tetragonal Sr2SnPbO6 (I4/m) by SevenNet-0 (machine-learned potential) -> ΔH_f -2.0 eV per atom
Co5Ni3SiGe3 (P3m1) by MACE-MPA-0 (machine-learned potential) -> ΔH_f -0.2 eV per atom
rhombohedral InGaSe2Te (R3m) by PBE+D3(BJ) -> ΔH_f -0.3 eV per atom
orthorhombic PdNi3 (Cmmm) by LAK (remark: doubtful: it includes the strain energy of another functional's geometry) -> ΔH_f 0.1 eV per atom
tetragonal Fe5Co2MnNi2 (P4/mmm) by MACE-MPA-0 (machine-learned potential) -> ΔH_f 0.0 eV per atom
orthorhombic MnTe (Cmcm) by rSCAN (remark: doubtful: it includes the strain energy of another functional's geometry) -> ΔH_f -0.4 eV per atom [measured: MnTe (P63/mmc): formation enthalpy -26.2 kcal/mol (298 K, vaporisation measurements)]
monoclinic Hf3GeO8 (C2/m) by MS2 (remark: doubtful: it includes the strain energy of another functional's geometry) -> ΔH_f -3.2 eV per atom
Ni2TlSb (Cmc21) by GGA-PBE -> ΔH_f 0.1 eV per atom